First-principles data

crystal	symmetry	system	functional	remark	result
AlTa2C	P63/mmc	vacancy-assisted Li migration, on Al's site, paired with a vacancy of Al	PBEsol on r²SCAN geometries	not checked against measurements	impurity–vacancy binding energy (positive if attractive) -0.13 eV
uptake of C3H2O4²⁻ by [In(C3H2O4)2(H2O)2]⁻ in aqueous solution, yielding [In(C3H2O4)3]³⁻ + 2 H2O	-	ligand, in any protonation state: malonate	ωB97M-V/SMD//B3LYP-D4 with 12 explicit outer waters	this method missed its lab check; the method's mean absolute error on like measurements is 2.5 log units	log K for binding at 25 °C -1.9; standard reaction Gibbs energy at 25 °C 10.7 kJ mol⁻¹
CH3NH2(ads) → CH3NH(ads) + H(ads) on Al/Cu-terminated θ-CuAl2(101)	-	-	harmonic transition-state theory on rev-vdW-DF2	this method missed its lab check on barriers	log10 of the rate constant of the forward reaction in s⁻¹ at 200 °C 4.6; log10 of the rate constant of the forward reaction in s⁻¹ at 300 °C 6.0; log10 of the rate constant of the forward reaction in s⁻¹ at 400 °C 7.1; lg(k_rev/s⁻¹) at 300 °C, site-normalised, unit coverages 3.0; log10 of the reaction probability per gas-surface collision at 300 °C -1.7
hexagonal lanthanum sesquioxide	P-3m1	Al substituting for La neighboring N substituting for O, charge 0, spin 1/2, on the O site with 6 La at a mean 2.73 Å, about Cs symmetry, nucleus: O with 4 La at 2.34 to 2.41 Å, 3.0 Å from the atom with the most spin, mean of 2 alike	HSE06	this charge is never the stable one	smallest-magnitude principal value of the ¹⁷O hyperfine tensor 0.55 MHz; principal component of A(¹⁷O) with the second-largest magnitude 0.86 MHz; ¹⁷O HFC principal value A_ii (greatest in magnitude) -2.14 MHz; core correction A_1c to the ¹⁷O Fermi-contact hyperfine coupling 0.49 MHz
the reaction HCOOH* → CHOH* + O* on Rh(100)	-	-	r²SCAN+rVV10//rev-vdW-DF2	the same calculation in rev-vdW-DF2 missed its lab check	E_TS − E_IS, with the adsorbed reactant as initial state 0.82 eV; apparent activation barrier, referenced to the gas-phase reactant -0.15 eV
pristine Cu(111) slab	-	band of the skeletal bend at C bonded to Mo and O (mixed with the skeletal bend at Mo bonded to five C and four Cu; the 2nd highest in wavenumber of 3 such; 4 modes per cell) at the reacting site after the step Mo(CO)6 → Mo(CO)5* + CO*, 0.9 nm² cell	PBEsol	such values missed their lab check in r2SCAN+rVV10; the product may have lower forms	ω_harm (intensity-weighted mean) 472 cm⁻¹
alpha-quartz silicon(IV) oxide	P3221	B substituting for Si neighboring Hf substituting for Si, charge 0, spin 1/2, about C1 symmetry, nucleus: Si with 4 O at 1.61 to 1.63 Å, 3.89 Å from the atom with the most spin	r²SCAN on HSE06 geometries	-	spin density integrated over the atom's Voronoi cell -0.001 electrons
bare Si(111), with adatoms and rest atoms (2×2)	-	C atom (bonded to 3 H and O) of intact adsorbed MeOH, coverage 0.65 per nm²	HSE06 ΔSCF on r²SCAN+rVV10 geometries	not checked against measurements; the real surface's full reconstruction is left out; less sure, as electrons probably drifted into a level that the hole pulls down	C 1s ΔBE vs. C bonded to 3 H and O in MeOH gas 0.10 eV
subsurface interstitial F under the Pt(111) surface	-	the most weakly bound atom of an adsorbed layer of 4.2 F atoms/nm² (2 per cell), with the others left on the surface, most stable site up to 2.15 Å deep	rev-vdW-DF2	metastable, as a structure with a displaced host atom lies lower	lowest of the three F normal-mode frequencies in a rigid host 273 cm⁻¹; F vib. freq. (fixed host, 2nd highest of 3 modes) 278 cm⁻¹; highest of the three F normal-mode frequencies in a rigid host 548 cm⁻¹
Ge–N bond scission by HCl(aq) in the GeF3-NH2 cluster model of an oxidized Ge nitride surface	-	3 further explicit waters, etchant at 1 mol/L, its parts already together, associative path	DLPNO-CCSD(T)/CBS//B3LYP-D4 plus ωB97M-V/SMD solvation	this method missed its lab check	maximum Gibbs energy rise from the reactants or any minimum to a later transition state at 25 °C 86.9 kJ mol⁻¹; log10 of the reaction rate per bond in 1/s from the Eyring equation at 25 °C with the preassociated etchant complex at 1 M -2.4
ferroelectric orthorhombic (Pca2_1) Hf0.5Zr0.5O2(111) sandwiched between short-circuited Pt(111) electrodes	-	6 cation planes thick, ordered alloy, fcc Pt strained to fit the film, abrupt single-domain model, polarization counted from cubic fluorite, polarized from bottom to top, with one O vacancy just above cation plane 5 from the bottom (by its place in the cubic fluorite), on a site that is fourfold in the bulk, one per 45 Å², neutral cell	RPBE on r²SCAN+rVV10 geometries	not checked against measurements; an electrode reconstructed	energy of vacancy formation (uncorrected, O2 reservoir at 0 K) 4.53 eV
4H-carborundum	P63mc	Al substituting for Si neighboring H in an interstitial position, on the quasi-cubic site of Si, net spin 1 μB at charge -1 and 0 μB at charge -2	HISS	one charge is never the lowest (negative U); the pair isn't bound at some charges	offset ΔQ of the potential energy curve minima for charge states -1 and -2 1.16 amu^½ Å; largest shift in atomic position between the relaxed -1 and -2 charge states 0.27 Å